{"compound": "Co2RhPt", "space_group": "P4/mmm", "system": "(100) face, CoRh-terminated, with CoPt beneath and, on the other side, CoPt-terminated, with CoRh beneath", "method": "r2SCAN meta-GGA", "γ_avg [J m-2]": 2.20, "directionally averaged mean tensile surface stress f [N/m]": 2.8}